Computed values

According to harmonic transition-state theory on optB88-vdW//rev-vdW-DF2, HCOOH(a) → CHOH(a) + O(a) on the Ru(10-15) surface with a preadsorbed oxygen density of 8.9 atoms/nm² (supercell area of 1.35 nm²) (remark: the same calculation in rev-vdW-DF2 missed its lab check on clean surfaces' barriers; the layer rearranges into a higher form than its reference, and a lower one may exist; the barrier may be too high, as the path starts above the reactants' lowest state; the search may have missed a lower arrangement of the layer) has a log10 of the backward rate constant in s⁻¹ (300 °C, per site at unit coverages) of 6.9.
According to harmonic transition-state theory on rev-vdW-DF2, the CFCCHC(CF2)O* → CF2CCHCCF* + O* step on a θ-CuAl2(101) slab with mixed Al/Cu termination (remark: this method missed its lab check on barriers) has a log10 of the backward rate constant in s⁻¹ (300 °C, per site at unit coverages) of -2.8.